DFT results

HSE06-D3(BJ)//r2SCAN+rVV10 predicts that the reaction Ga* + 3 F* + NH3(g) → Ga vacancy + GaF2(NH2)(g) + HF(g) at a top Ga atom (originally bonded to 3 F and 2 O) on β-Ga2O3(010) slab with a fluorinated surface holding 11.6 F per nm² (lateral cell area of 1.37 nm²) (remark: r2SCAN+rVV10 missed its lab check on which materials etch; the surface is metastable, as it has a lower form) has an overall reaction energy per atom removed of 4.55 eV.